First-principles data

[r2SCAN] Ti4Sc2GeO13 [#8]: shear modulus G = 71 GPa, Young's modulus E = 190 GPa
[r2SCAN] Cu21Mn3Si3O32P5 [#1]: K0 = 67 GPa
[r2SCAN+rVV10] Y10CsO10 [#139] (remark: the magnetic order is undecided): largest site-resolved magnetic moment = 0.17 μ_B, net magnetization = 0.02 T, absolute value of the spin polarization at EF = 5 %
[r2SCAN] TiMgO2 [#187]: shear modulus G = 124 GPa, Young's modulus E = 310 GPa
[r2SCAN] Ta3SiC [#63]: shear modulus G = 134 GPa, Young's modulus E = 343 GPa
[r2SCAN] ScPtAl [Imma]: K0 = 150 GPa
[HSE06] CuLi5S3 [#15]: V/N = 14.9 A^3/atom
[RPBE] (100)-oriented CdCu2Rh2Mg3Sb4 surface [#6]: adsorption energy of CO calculated with the RPBE functional = -1.25 eV